- hydroxylated wurtzite ZnO(0001) with a bridging OH density of 5.6 × 10¹⁴ cm⁻², surface Zn atom (bonded to 3 O, and to I of the adsorbate; 1.2 Å below the adsorbate-free surface's top heavy atom; one of 2 alike) beside reacted SiH2I2 (split into SiH2 (on O) and 2 × I (on Zn)), coverage 0.92 per nm²: PBEsol ΔSCF on r2SCAN+rVV10 geometries (remark: its lab check passed, but had no case like this; the slab has an unscreened polarization field; the slab's own field lowers the top's lines by roughly 0.2 eV against the substrate's; other products may be lower) zinc 2p3/2 core-electron binding energy shift (ΔCEBE) from the same level in the substrate 0.31 eV